Calculated properties

| formula | space group | case | functional | remark | result | measured |
|---|---|---|---|---|---|---|
| Ge₂Sb₂Se₅ | P3̄m1 | 2D sheet, 2L | r2SCAN+rVV10 | - | calculated lowest direct band-gap energy E_dir 0.420 eV | - |
| VAsBr | P3m1 | 2D sheet, 2L | DFT (LDA) | - | calculated band-gap energy 0.00 eV | - |
| (100)-oriented SiGe surface | Ama2 | 3.9 Å thick hydrogen-passivated film | DFT (PBEsol) | - | electron affinity 2.95 eV | - |
| YHf₂Zr | Pmm2 | tungsten dopant on a hafnium site (W(Hf)) (next to 6 Hf, 2 Y and 4 Zr), 12.5% W-doped | DFT (PBEsol) | - | electronic density of states near the Fermi level (within about 0.4 eV) 1.044 states/eV per atom | - |
| W₃MoSi₈ | Cmmm | - | DFT (PBE) | - | V/N 13.7 Å³/atom | - |
| (101)-oriented Zr₂Ni surface | I4/mcm | 10.0 Å thick layer | DFT (r2SCAN) | - | electronic density of states near the Fermi level (within about 0.2 eV) 1.036 states/eV per atom | - |
| LaFeSi | P4/nmm | neutral La vacancy, 24-atom cell, from the pure elements | DFT (PBEsol) | - | E_form 3.26 eV | - |
| WS₃ | P4/ncc | 2D sheet, 3L | r2SCAN+D3(BJ) | - | energy of cleavage 0.38 J/m² | - |
| RbLaCl4 | R-3m | (11-20) surface, 5.1 Å film | DFT (PBE) | - | electron affinity 2.61 eV | - |
| (110)-oriented L10 NiFe surface | - | 5.2 Å thick layer | DFT (PBEsol) | - | average nearest-neighbour interatomic distance 2.446 Å; z_max − z_min of the slab's atomic positions 3.470 Å; min. internuclear distance 2.435 Å | - |
| AuGaAl | P4mm | - | optB88-vdW | - | electronic density of states near the Fermi level (within about 0.2 eV) 0.278 states/eV per atom; average electron speed at the Fermi level 9.072 10⁵ m/s | - |
| LiCrF₄ | P2/m | - | DFT (PBEsol) | - | calculated band-gap energy 1.46 eV | - |
| BaSrTi₂O₆ | P4mm | neutral vacant oxygen site (Va(O)) (site 2 of 4), 30-atom simulation cell | DFT (PBE) | doubtful: the moment doesn't fit the electron count, so bands are partly filled on this k-mesh | total spin moment ms of the cell 1.136 Bohr magnetons; maximum spin magnetic moment on a single atom 0.137 Bohr magnetons | - |
| WRuO₄ | P4̄2₁m | neutral vacant oxygen site (Va(O)) (next to 2 Ru and 1 W), 24-atom simulation cell, with respect to the elemental phases | DFT (PBEsol) | - | E_form 4.20 eV | - |
| Sb₃GaSeS₃Te₂ | Cm | - | rev-vdW-DF2 | - | calculated band-gap energy 0.27 eV | - |
| CsKH₂F₄ | I422 | barium dopant on a potassium site (Ba(K)), on 1 of 4 sublattice sites | BLYP | doubtful: it includes the strain energy of another functional's geometry | substitutional energy 0.42 eV | - |
| monoclinic HfO2 | P21/c | (010) surface, 10.4 Å film | DFT (PBE) | - | average nearest-neighbour interatomic distance 2.032 Å; z_max − z_min of the slab's atomic positions 9.367 Å; min. internuclear distance 1.917 Å | - |
| β-InSe | - | cadmium dopant on an indium site (Cd(In)), -4.5% (0001) epitaxial strain, dopant fraction 1/16 | PBE+D3(BJ) | - | lattice parameter a 3.852 Å; cell length c 16.97 Å; mean distance between the dopant and its 4 nearest neighbours 2.649 Å; ΔV/V (per-atom volumes) -1.909 % | - |
| alpha-quartz SiO2 | P3121 | neutral Si vacancy, 27-atom cell, Si-rich | PBE+D3 | doubtful: it includes the strain energy of another functional's geometry | E_form 15.13 eV | - |
| (010)-oriented SnGe surface | Imm2 | 14.4 Å thick hydrogen-passivated film | DFT (PBE) | - | work function Φ 4.47 eV | - |
| WMo₃STe₇ | Pm | - | optB88-vdW | - | electronic density of states near the Fermi level (within about 0.4 eV) 0.338 states/eV per atom | - |
| (112̄0)-oriented anti-CdCl2-type Cs₂O surface | - | 8.3 Å thick layer | r2SCAN+D4 | - | electron affinity 0.97 eV | Cs2O (R-3m): electron affinity 0.6 eV |
| (0001)-oriented Rh₃Si₂ surface | P3̄m1 | 5.0 Å thick layer | optB88-vdW | doubtful: it includes the strain energy of another functional's geometry | surface energy σ 1.85 J/m² | - |
| CrSBr | Pmmn | 2D sheet, layer count 1 | rev-vdW-DF2 | - | heat of formation -0.86 eV atom⁻¹ | - |
| InAl2Sb3 | P3m1 | (11-20) surface, 6.7 Å film | PBE0@PBE | - | calculated lowest direct band-gap energy E_dir 1.598 eV | - |
| (112̄0)-oriented Al₂PSb surface | R3m | 10.3 Å thick layer | r2SCAN+rVV10 | doubtful: it includes the strain energy of another functional's geometry | surface energy σ 0.77 J/m² | - |
| Ge₃N₄ | I4̄3d | gallium dopant on a germanium site (Ga(Ge)), on 1 of 12 sublattice sites | DFT (PBE) | - | total spin moment ms of the cell 0.999 Bohr magnetons; maximum spin magnetic moment on a single atom 0.067 Bohr magnetons | - |
| (112̄0)-oriented ZnSnCTe surface | R3m | 3.8 Å thick layer | DFT (PBEsol) | - | electron affinity 4.40 eV | - |
| (112̄0)-oriented PbCdSnTe₃ surface | P3m1 | 6.6 Å thick layer | DFT (r2SCAN) | doubtful: the cell's symmetry or starting geometry may have kept it from a lower structure | calculated band-gap energy 0.63 eV | - |
| CoCuSi4 | R-3m | (11-20) surface, 3.8 Å film | DFT (PBEsol) | - | work function Φ 4.60 eV | - |
| MoC | - | (112̄0)-oriented slab, approximately 7 Å thick, with Ge on the outermost C sites | DFT (r2SCAN) | - | electronic density of states near the Fermi level (within about 0.2 eV) 0.580 states/eV per atom | - |
| (0001)-oriented hexagonal Na₃Sb surface | P6₃/mmc | 14.2 Å thick layer | hybrid DFT (HSE06) | - | calculated lowest direct band-gap energy E_dir 1.116 eV | bulk Na3Sb (α, P63/mmc): band gap 1.1 eV |